formula; symmetry; case; method; remark; result
decomposition of surface-bound COOH to surface-bound CO2 and hydrogen adatom on Rh(111); -; -; optB88-vdW//rev-vdW-DF2; the same calculation in rev-vdW-DF2 missed its lab check; Ea from the adsorbed reactant 0.98 eV
SiBr2I2 adsorbed on Si-terminated hexagonal MoSi2(10-11); -; -; rev-vdW-DF2; this method missed its lab check; "Ead (negative = bound) -0.68 eV; formation energy (gas-phase reference states: HBr, SiH4, HI, H2) -3.50 eV"
diamond cubic silicon; Fd-3m; F–Al complex (F(i)–Al(Si)), in its lowest form at each charge; DD-r2SCAN; -; "lowest eigenvalue of the elastic dipole tensor in charge state 0 (positive for lattice expansion) 7.6 eV; intermediate principal elastic dipole component, charge 0 (sign convention: positive = expansive) 7.6 eV; largest principal value of the elastic dipole tensor in charge state 0 (positive for lattice expansion) 16.9 eV"
clean (111) surface of copper; -; reaction Co(CO)3(NO) → O* + C3CoNO3*, 0.88 nm² cell; RPBE//r2SCAN+rVV10; not checked against measurements; energy of the adsorbed products relative to the separated reactants, with surface annealing 0.51 eV
WCl3 adsorbed on W(110); -; -; RPBE//rev-vdW-DF2; "the same calculation in rev-vdW-DF2 missed its lab check; some starts fell apart, so it may be short-lived"; "Ead (negative = bound) -4.24 eV; E_form (ref. W(s), HCl(g), H2(g)) -2.76 eV"
a-SiN:H ([H] = 20 at.%, cell composition Si44N62H26); -; reaction Si-H + CH3OH → Si-OCH3 + H2 of one molecule with one Si-H bond, at one 1.48 Å bond picked as typical, with the attacked Si bonded to 1 H and 3 N, and the leaving H to 1 Si, in the product; r2SCAN+rVV10; the glass is a bond-switching model; "Bader effective charge of the Si being attacked 3.11 e; Bader charge q of the O from the incoming molecule -1.40 e"
one Zr atom on free-standing monolayer 1H-TaS2 with one Ta vacancy; -; -; r2SCAN+rVV10 on rev-vdW-DF2 geometries; "not checked against measurements; leaving the opening costs more; noisy, as this method makes the sheet falsely magnetic"; Eb for penetration through the sheet, from the most stable site 3.78 eV
InGaZnO4 (amorphous, low density, 4.75 g/cm³); -; "O atom (neighbours Ga at 1.85 Å (which has 3 O), In at 2.05 Å (5 O), In at 2.14 Å (5 O); 5.68 Å from the defect) at an O vacancy holding one H (charge 0; as H on metal; the missing O was bonded to 1 Ga and 3 Zn; nearest metals Ga at 1.6 Å, Zn at 1.8 Å, Zn at 2.2 Å, Zn at 3.7 Å and Zn at 3.8 Å)"; LAK on r2SCAN geometries; "not checked against measurements; a learned potential made the glass; this form is never the stable one in HSE06"; "one-third of the trace of the ¹⁷O hyperfine tensor -62.2 MHz; oxygen-17 principal hyperfine parameter A of smallest magnitude -53.3 MHz; ¹⁷O hyperfine principal value (intermediate in magnitude) -53.3 MHz; ¹⁷O hyperfine principal value (largest in magnitude) -79.8 MHz"
NH3 adsorbed on Mo(110) with a precoverage of 1.1 C6H6 nm⁻²; -; 1.75 nm² cell; rev-vdW-DF2; "this method missed its lab check on clean surfaces; the clean surface's cell may differ in width"; adsorption energy difference from the bare surface (positive if weaker) 0.09 eV
*CH2C(CH)CH2 + *O → *CH2C(C)CH2 + *OH on Ru(0001); -; -; RPBE//rev-vdW-DF2; not checked against measurements; reaction energy at infinite separation of the adsorbed species 0.38 eV
adsorbed SiIOCH(CH2N(CH3)2)(CH3) on the Ni/Si-terminated (111) surface of NiSi; -; -; optB88-vdW//rev-vdW-DF2; the same calculation in rev-vdW-DF2 missed its lab check; formation energy (against CH4(g), NH3(g), H2O(g), SiH4(g), HI(g) and H2(g)) 1.19 eV
a-SiO2 after densification; -; reaction Si-O + H2O → Si-OH + H-O of one molecule with one Si-O bond, at one 1.63 Å bond picked as typical, with the attacked Si bonded to 4 O, and the leaving O to 2 Si at an angle of 131° to the bond; r2SCAN+rVV10; "this method missed its lab check on reaction energies; the glass is a bond-switching model; the attacked bond doesn't fully break"; "ΔrG at 25 °C and gas partial pressures of 1 bar each 1.28 eV; ΔrG at 400 °C and gas partial pressures of 1 bar each 1.93 eV; ΔrG at 900 °C and gas partial pressures of 1 bar each 2.76 eV"